Simulation summary

* N diffusion from below toward the Si-terminated (111) facet of C54 TiSi2, axes a < b < c, the most weakly bound atom of an adsorbed layer of 4.4 N atoms/nm² (3 per cell), with the others left on the surface, from its most stable site 2.15 to 4.3 Å deep to that up to 2.15 Å deep: rev-vdW-DF2 (remark: not checked against measurements; the clean surface is partly reconstructed; a lower route may have been missed; not the effective barrier, as the route passes a lower minimum that would trap the atom) transition-state energy relative to the initial state, excluding zero-point energy 0.56 eV
* gaseous SiH3Me, name: methylsilane: binary-encounter-Bethe (BEB) theory on G0W0 levels//ωB97X-D3(BJ) (remark: not checked against measurements) total cross section for ionization by electron impact at 100 eV 7.30 Å², total cross section for ionization by electron impact at 200 eV 5.52 Å², total cross section for ionization by electron impact at 500 eV 3.11 Å², total cross section for ionization by electron impact at 1000 eV 1.85 Å²
* first-order saddle point on the gas-phase protolysis pathway from SiBr3OH + H2O to SiBr2(OH)2 + HBr, singlet path: ωB97X-D3(BJ) forming H–Br bond length 2.00 Å, Mayer bond order of the forming H-Br bond 0.27
* fcc Ir symmetric tilt Σ5 (310)/[001] GB with Cr solute, substituting for Ir 2.3 Å from the boundary plane, one solute atom per 0.94 nm²: r2SCAN meta-GGA (remark: this method missed its lab check) solute binding energy relative to a substitutional site in bulk Ir, negative if bound 0.06 eV
* Ge (germanium), H_i–Bi_Ge center, at the measured lattice, charge 0, C3v symmetry, atom: the defect's H, with 1 Ge as neighbours: r2SCAN meta-GGA (remark: the cell may be too small) Einstein frequency along the stiffest axis (all other atoms fixed) 1809 cm⁻¹, Einstein wavenumber along the intermediate principal axis (all other atoms fixed) 743 cm⁻¹, Einstein-oscillator wavenumber ν̃_E for one atom vibrating along its axis of smallest force constant in an otherwise rigid lattice 742 cm⁻¹
* Al at the Σ = 9 (114)[1-10] symmetric tilt grain boundary in bcc W, substituting for W, 4.69 solute atoms per nm²: r2SCAN + Landauer transport (remark: this method missed its lab check on pure metals' clean boundaries; may not be converged) additional specific resistance due to the solute 0.47 fΩ m², RA product 1.79 fΩ m², mean reflection coefficient for electrons 60.9 %, Landauer conductance per unit cross-sectional area 0.3401 ×10¹⁵ S/m²
* a-GaZnO (Ga:Zn = 1:2), O atom (neighbours Zn at 1.90 Å (which has 4 O), Zn at 1.93 Å (4 O), Zn at 1.98 Å (4 O), Zn at 2.08 Å (4 O)), defect-free, quenched sample 7, rearranged to a lower form, 1 eV broadening, energy scale calibrated to ZnO's measured peak: r2SCAN with half a core hole (remark: such values missed their lab check; a learned potential made the glass) oxygen K-edge XAS onset (0.25 Mb cross-section threshold) 532.01 eV, O K-edge XAS centroid (528–548 eV) 539.13 eV, 1st peak energy in O K-XANES (of 3 peaks) 534.3 eV, photon energy of O K-edge absorption peak 2 of 3 537.6 eV, energy of the 3rd of 3 absorption maxima at the oxygen K edge 544.3 eV
* a-InGaO (In:Ga = 2:1), O atom (bonded to 2 In and 1 Ga; to 3 In and 1 Ga without the defect; 2.72 Å from the defect) at an O vacancy (charge +2; the missing O was bonded to 4 In; nearest metals In at 2.2 Å, In at 2.4 Å, In at 2.6 Å, In at 2.7 Å and In at 3.5 Å): r2SCAN meta-GGA (remark: not checked against measurements; a learned potential made the glass; without the cell's charged background, about 0.2 eV higher per unit of positive charge; with the core hole its sign may differ) initial-state chemical shift of the O 1s binding energy from its mean in the defect-free film 0.13 eV, initial-state O 1s core-level binding energy shift relative to the same atom in the defect-free structure -0.02 eV
* amorphous In-Ga-Zn-O (In:Ga:Zn = 1:4:1), Ga atom (neighbours O at 1.83, 1.89 and 1.94 Å; H at 1.52 Å; nearest metal Ga at 3.11 Å; 1.52 Å from the defect) at an O vacancy holding one H (charge -1; as H on metal; the missing O was bonded to 1 In and 2 Ga; nearest metals In at 1.7 Å, Ga at 1.9 Å, Ga at 1.9 Å, Ga at 3.2 Å and Ga at 3.6 Å): HSE06 ΔSCF on r2SCAN geometries (remark: not checked against measurements; a learned potential made the glass; metals trap two of the electrons, and in HSE06 such forms are almost never as stable as charge +1; without the cell's charged background, about 0.2 eV higher per unit of positive charge) XPS chemical shift ΔEb of the Ga 2p level relative to its mean in the defect-free film -0.42 eV
* amorphous In-Ga-Zn-O (In:Ga:Zn = 2:3:1), In atom (bonded to 6 O; to 5 O without the defect; 2.86 Å from the defect) at interstitial H (charge -1; as a hydroxyl; nearest metals Ga at 2.4 Å, Ga at 2.8 Å, Zn at 2.8 Å, In at 2.9 Å and In at 3.1 Å): r2SCAN meta-GGA (remark: such values missed their lab check, which had only other elements; a learned potential made the glass; it may ionize in a larger cell; metals trap two of the electrons, and in HSE06 such forms are almost never as stable as charge +1; includes a lasting rearrangement of the glass) ¹¹⁵In NQCC (C_Q) 84 MHz, quadrupolar asymmetry 0.60
* amorphous In-Ga-Zn-O (In:Ga:Zn = 3:2:1), O atom (bonded to 1 In, 1 Ga and 2 Zn; 3.32 Å from the defect) at an O vacancy holding two H (charge +2; as one H on metal and a hydroxyl; the missing O was bonded to 2 In, 1 Ga and 1 Zn; nearest metals Zn at 1.8 Å, Ga at 1.9 Å, In at 2.8 Å, In at 2.8 Å and In at 3.2 Å): HSE06 on r2SCAN geometries (remark: such values missed their lab check; a learned potential made the glass; the sign means little, as η is near 1) NQCC C_Q for ¹⁷O -2.01 MHz
* the reaction SiH3N(CH3)2* → N(CH3)2* + SiH3* on Ru/Si-terminated CsCl-type RuSi(110) precovered with 14.4 Si per nm², 0.97 nm² cell: harmonic transition-state theory on RPBE//rev-vdW-DF2 log10 of the reaction probability per gas-surface collision at 300 °C -14.3
* diamond(111), with one H on each top C atom, after adsorbing 2.3 O per nm², reaction H2O(g) → O(surface) + H2(g), 0.88 nm² cell: r2SCAN+rVV10 (remark: this method missed its lab check on metals) integral reaction energy at this coverage, averaged from zero coverage 0.76 eV
* loss of one H atom from adsorbed CH3OH to the Mo(321) surface, leaving CH2OH* and H*, at a C6H6 precoverage of 1.2 per nm², 1.67 nm² cell: rev-vdW-DF2 (remark: this method missed its lab check on clean surfaces' barriers; the clean surface's cell may differ in width) change in apparent activation energy relative to the clean surface, both measured from the gas phase 0.03 eV
* otherwise bare GaN(10-10) surface under −1.5% biaxial strain, reaction CH3* + H* → CH4(g) (recombinative desorption) at two bonded surface atoms (Ga-CH3 and N-H), 1.28 nm² cell: HSE06-D3(BJ)//r2SCAN+rVV10 (remark: not checked against measurements) energy of reaction to the separated products 1.79 eV, reaction energy ΔE before by-product desorption, products adsorbed 1.48 eV, ΔE_des of the gaseous product 0.31 eV
* zinc-blende CdTe (F-43m), As on Cd's site: DD-RSH-CAM nearest-neighbour As–Te distance, charge state +1 2.72 Å, distance of the As atom from the lattice site, charge +1 0.09 Å, nearest-neighbour As–Te distance, charge state 0 2.72 Å, distance of the As atom from the lattice site, charge 0 0.80 Å, nearest-neighbour As–Cd distance, charge state -1 2.69 Å, distance of the As atom from the lattice site, charge -1 1.04 Å
* [La(C6H4O2)(OH)(H2O)4] (solvent: water), distorted pentagonal bipyramidal, singlet, ligand bound by 2 phenolic O; ligand, in any protonation state: catecholate: B3LYP-D4/C-PCM with no outer waters shortest bond length from La to the ligand's phenolic O 2.463 Å, longest bond length from La to the ligand's phenolic O 2.472 Å, La–OH bond length 2.315 Å, shortest La–OH2 bond length 2.688 Å, longest La–water bond distance 2.738 Å
* a-InZnO (In:Zn = 5:1), Zn atom (bonded to 4 O; 2.36 Å from the defect) at two interstitial H from a split H2 (charge 0; as one H on metal and a hydroxyl; the metals nearest to either H are In at 1.8 Å, Zn at 2.3 Å, Zn at 2.4 Å, In at 2.8 Å and In at 2.8 Å): r2SCAN meta-GGA (remark: such values missed their lab check; a learned potential made the glass) ⁶⁷Zn quadrupolar coupling constant C_Q -28.7 MHz, quadrupolar asymmetry 0.76
* wurtzite AlN (P63mc), Hf on Al's site next to Si on Al's site, charge 0: r2SCAN meta-GGA mean Bader charge on the 2 N atoms in the lower-valued of 2 groups at 3.4 Å from the defect centre -2.40 e, N QTAIM charge (single atom, 3.4 Å from the defect centre, higher-valued of 2 site types there) -2.27 e, average Bader charge of 3 Al atoms 3.4 Å from the defect center 2.40 e, Bader charge of one Al atom 3.5 Å from the defect center 2.40 e, Bader charge of one Al atom 4.1 Å from the defect center 2.40 e, Bader charge of one N atom 4.2 Å from the defect center -2.40 e
* reaction CuH* → Cu* + H* on Al/Cu-terminated θ-CuAl2(101): optB88-vdW//rev-vdW-DF2 (remark: the same calculation in rev-vdW-DF2 missed its lab check) reaction barrier measured from the adsorbed reactant 0.11 eV
* monoclinic gallium(III) oxide, Ag_Ga defect, charge +1, spin 1/2, on the Ga site with 6 O at a mean 2.00 Å, about C1 symmetry, nucleus: Ag with 6 O at 1.98 to 2.22 Å, part of the defect, 2.15 Å from the atom with the most spin: DD-PBE0 on HSE06 geometries (remark: transition-metal guests' couplings missed their lab check; the orbital term is left out, and may be large) silver-107 anisotropic hyperfine interaction parameter b (with A∥ = a + 2b) -22.7 MHz
* layered hexagonal (held flat) ZnO with La on 4.17% of the cation sites and compensating vacancies on 2.08% of the cation sites, stress-free, one quasi-random Zn45La2O48 cell: HSE06 on r2SCAN+rVV10 geometries (remark: this method missed its lab check) calculated bandgap (counting any defect levels) 2.73 eV
* gas-phase dissociative electron attachment e⁻ + CuCl(PMe3) → CuCl⁻ + PMe3: CCSD(T)//ωB97X-D3(BJ) (remark: not checked against measurements) Eth (thermochemical, 0 K) 1.13 eV
* amorphous Ga-Zn oxide (Ga:Zn = 1:5), Zn atom (neighbours O at 1.92, 1.95 and 1.96 Å; H at 1.57 Å; nearest metal Zn at 2.93 Å; 1.57 Å from the defect) at interstitial H (charge -1; as H on metal; nearest metals Zn at 1.6 Å, Zn at 1.7 Å, Zn at 2.8 Å, Zn at 3.1 Å and Zn at 3.2 Å): r2SCAN meta-GGA (remark: not checked against measurements; a learned potential made the glass; usually not the lowest form at this charge; includes a lasting rearrangement of the glass; without the cell's charged background, about 0.2 eV higher per unit of positive charge; with the core hole its sign may differ) initial-state chemical shift of the Zn 1s binding energy from its mean in the defect-free film -0.09 eV, initial-state Zn 1s core-level binding energy shift relative to the same atom in the defect-free structure -0.05 eV
* amorphous InGaZnO4 generated with a cooling rate of 3 K/ps, O atom (of a hydroxyl; neighbours Zn at 2.01 Å (which has 4 O), In at 2.28 Å (6 O), In at 2.30 Å (5 O); H at 0.987 Å; 0.99 Å from the defect) at interstitial H (charge +1; as a hydroxyl; nearest metals Zn at 2.4 Å, In at 2.6 Å, In at 2.7 Å, Zn at 2.9 Å and Zn at 3.0 Å), 1 eV broadening, energy scale calibrated to ZnO's measured peak: r2SCAN with a full core hole (remark: such values missed their lab check; a learned potential made the glass) oxygen K-edge XAS onset (0.25 Mb cross-section threshold) 533.49 eV, O K-edge XAS centroid (528–548 eV) 539.18 eV, 1st peak energy in O K-XANES (of 3 peaks) 535.2 eV, photon energy of O K-edge absorption peak 2 of 3 538.3 eV, energy of the 3rd of 3 absorption maxima at the oxygen K edge 545.3 eV
* ZrO2:(La,H) in the polar Pca2₁ phase, 3.12% cation-site La and 1.56% anion-site H, stress-free, one quasi-random Zr31LaO63H cell, uniform polarization reversal through the tetragonal structure: r2SCAN meta-GGA (remark: the same calculation in r2SCAN+rVV10 missed its lab check; real films switch at far lower fields) intrinsic Ec from the steepest slope of the path (forward) 9.7 MV/cm, intrinsic coercive field from the maximum slope of the switching path, backward 8.7 MV/cm
* bare (001)-oriented monoclinic ZrO2 surface, etch step Cl2(g) → Cl (on 1 O and 2 Zr) + Cl (on 1 Zr) (Cl2 breaking its Cl-Cl bond), 1.07 nm² cell: rev-vdW-DF2//r2SCAN+rVV10 (remark: not checked against measurements; the surface is metastable, as it has a lower form) E_ads of the reactant (negative if bound) -0.71 eV
* chlorinated monoclinic HfO2(-111), with 9.2 Cl per nm², reaction Hf(acnac)2* + Cl* + Hacnac(g) → Hf(acnac)3* + HCl(g) (acnac = 4-iminopent-2-en-2-olate) at a top Hf atom (originally bonded to 4 O and 3 Cl), 1.31 nm² cell: HSE06-D3(BJ)//r2SCAN+rVV10 (remark: not checked against measurements; includes the strain of a crowded layer; may include a rearrangement of the surface) reaction energy of the ligand's uptake 0.39 eV
* NaCl-type MgO supercell (16 f.u.) with 1 Ga and 1 Li substituting for Mg, lowest arrangement found, stress-free, space group I4/mmm, pseudocubic axes a ≤ b ≤ c, single domain at 0 K and fixed strain: r2SCAN+rVV10 with PBEsol's Born charges and ε∞ (remark: this method missed its lab check; r2SCAN+rVV10 misses the rise in permittivity seen in real (Be,Mg)O films) Tr(ε_static)/3 10.2, total (electronic + ionic) dielectric constant along a 10.3, zero-frequency dielectric constant for E ∥ b 10.3, εc(0) 10.1
* single Zr atom adsorbed at an A-type, square-microfaceted step of Hf(0001): RPBE (remark: the same calculation in r2SCAN+rVV10 missed its lab check on metal adatoms; the slab's magnetism may be an artefact) E_ads at the step foot (vs. free atom, negative = bound) -5.392 eV
* Al3Sc (scandium trialuminide) (Pm-3m), L12 structure, under a constant hydrostatic pressure of 4 GPa, in tension along [100], other stresses relaxed, stress and strain counted from the hydrostatic state: r2SCAN meta-GGA (remark: past the first instability in r2SCAN) transverse strain perpendicular to the loading direction and to [010] at 30% tensile strain -3.8 %, transverse strain perpendicular to the loading direction and to [010] at 32.5% tensile strain -4.0 %, transverse strain perpendicular to the loading direction and to [010] at 35% tensile strain -4.4 %
* N2TaTi (I4_1/amd), bound O–vacancy pair, with the vacancy on the N site,, O next to 3 Ta and 3 Ti and 2 N, including the vacancy's formation, O taken from O2 gas, removed N referred to the pure element: RPBE on rescaled r2SCAN geometries (remark: not checked against measurements; the real crystal is probably full of vacancies, unlike this ideal one) E_sol (no ZPE) -1.35 eV, solution energy E_sol with r²SCAN ZPE -1.33 eV